DFT results

LDA run on MgCd5S5Se in P3m1, no. 156 finished: E_f = -0.81 eV atom⁻¹
LDA (VWN) run on Ce2Zn17 in R-3m, no. 166 finished: mean density of states in a window of roughly ±0.4 eV centred on E_F = 1.061 states/eV per atom, degree of spin polarisation around E_F = 44.63 %, largest single-site spin moment (m_max) = 0.603 μB